| Crystal | Space group | Case | Functional | Maximum directional lattice thermal conductivity at room temperature from the Boltzmann transport equation with r2SCAN [W/(m K)] | Mean κ_lat at room temperature with no phonon–isotope scattering (r2SCAN phonon BTE) [W/(m K)] | Four-phonon (4ph) share of scattering among the phonons responsible for heat transport at room temperature from the Peierls–Boltzmann equation in r2SCAN [%] | Mean free path above which phonons carry half of the heat at room temperature (Boltzmann transport, r²SCAN) [nm] | BTE-calculated LTC along the a axis at room temperature using r2SCAN [W/(m K)] | b-axis lattice thermal conductivity at room temperature from the Boltzmann transport equation with r2SCAN [W/(m K)] |
|---|---|---|---|---|---|---|---|---|---|
| Al2As4MgSi | Pmn2_1, no. 31 | temperature: 300 | DFT (r2SCAN) | 28.44 | 28.46 | 10.3 | 304.8 | 28.11 | 28.22 |